r²SCAN gives LuB₃O₆ (C2, monoclinic) a calculated min. direct gap of 5.70 eV.
r2SCAN+rVV10 gives RbMn₂TaS₄ (Cm, monoclinic) a V/N of 28 A^3/atom.
HSE06 gives Ca2HgWO6 (P21/c) a calculated min. direct gap of 3.34 eV.
r²SCAN gives GdHgIn6 (Fm-3m) a V/N of 25 A^3/atom.
r²SCAN gives K₂AgCuF₆ (P4/mmm, tetragonal) a density of 4.08 g/cc, a decomposition energy (negative if stable) of 26 meV per atom, an atomisation energy per atom of 3.59 eV/atom and an electronic DOS g(E_F) of 0.15 per eV per atom.
HSE06 gives Tl₂PdBr₅Cl (Cm, monoclinic) a calculated energy band gap of 1.5 eV.
r²SCAN predicts that Cs₂FeCrS₄ (Imm2, orthorhombic) (remark: the magnetic order is undecided) has a max. atomic moment of 3.21 Bohr magnetons and a magnetisation μ_0M of 0.00 T.
r²SCAN predicts that BaY2F8 (C2/m) has a centre of gravity of the occupied Ba p-orbital PDOS of -8.45 eV.
r²SCAN predicts that Sr4IrO7 (P-421m) has a density of 5.02 g/cc and an atomisation energy per atom of 4.81 eV/atom.
r²SCAN predicts that Mn₂FeNi₄Al (P4/mmm, tetragonal) has a net magnetization of 1.7 μB/atom.
r2SCAN+rVV10 gives Cs₄Nb₂O₇ (P-3m1, trigonal) a calculated min. direct gap of 4.26 eV.
r2SCAN+rVV10 predicts that Co2TeSe (P-6m2) has a density of 7.89 g/cc, a decomposition energy (negative if stable) of 97 meV per atom, an atomisation energy per atom of 3.92 eV/atom and an electronic DOS g(E_F) of 0.53 per eV per atom.
vdW-DF3-opt2 gives La5Te4I2 (R-3m) a V/N of 35 A^3/atom.
r²SCAN predicts that MoMnP (Pnma, orthorhombic) has a max. atomic moment of 2.59 Bohr magnetons, a magnetisation μ_0M of 0.00 T, a magnitude of the spin polarisation P at the Fermi energy of 0.0 % and an energy of the lowest non-ferromagnetic order relative to the ferromagnetic state of -68 meV per magnetic atom.
r2SCAN+U predicts that Cr₅V₃O₁₆ (C2, monoclinic) has a calculated energy band gap of 0.0 eV.
r²SCAN predicts that LiH4BO4 (I-4) has a ΔH_f of -1.6 eV/atom. As measured, LiH4BO4 (Pbca) has a formation enthalpy of -1627.5 kJ/mol.
r2SCAN+rVV10 predicts that Ba₂InO₃F (P4/nmm, tetragonal) has a ΔH_f of -2.9 eV/atom.
r2SCANh gives KNaLu₂O₄ (R-3m, rhombohedral) a net magnetization of 0.0 μB/atom.
r²SCAN gives FeRuF₆ (R-3, rhombohedral) a calculated energy band gap of 0.4 eV.
HSEsol gives RbTlBr3 (Fm-3m) a V/N of 38 A^3/atom.
a test of r2SCAN's magnetic order (no splitting calculated) gives Na₄CoO₃ (Cc, monoclinic) a HSE06 mean altermagnetic band splitting of 0.000 eV.
r²SCAN gives U₂Pt₂In (P4/mbm, tetragonal) (nonmagnetic calculation) a V/N of 21 A^3/atom.
r²SCAN gives Mn2Rh4Se3S5 (R3m) a net magnetization of 0.0 μB/atom.
PBE gives LaZn₃As₃ (P6₃/mmc, hexagonal) a ΔH_f of -0.6 eV/atom.
r²SCAN predicts that Ca₂Pd₃Be (P6₃/mmc, hexagonal) has a V/N of 18 A^3/atom.
r2SCAN+rVV10 predicts that TlBiO₂ (P2₁/m, monoclinic) has a ΔH_f of -1.1 eV/atom.
r2SCAN+rVV10 predicts that BePdF₆ (P-1, triclinic) has a density of 4.25 g/cc, a decomposition energy (negative if stable) of 32 meV per atom and an atomisation energy per atom of 3.86 eV/atom.
DD-r2SCANH with spin-orbit coupling predicts that TlV₃O₈ (P2₁/m, monoclinic) has a calculated energy band gap of 3.4 eV.
r2SCAN+rVV10 gives Ba₃PdBr₄ (I4/mcm, tetragonal) a V/N of 32 A^3/atom.
PBE predicts that DyPd₂Ga (P6₃/mmc, hexagonal) has a V/N of 19 A^3/atom.
PBEsol+DMFT at 600 K predicts that LiMnRuBr₆ (P2/m, monoclinic) (double counting: following, kelvin: 600) has a magnetic-ion share of the DOS at whichever edge of that gap has the smaller share of 76 %.
r2SCAN+rVV10 gives Na2Cu4S3 (P-31m) a density of 4.18 g/cc, a decomposition energy (negative if stable) of 139 meV per atom and an atomisation energy per atom of 3.61 eV/atom. In the lab, Na2Cu4S3 (Ag4K2S3 type, C2/m) shows a density of 4.45 g/cm³ (single crystal, directly measured density).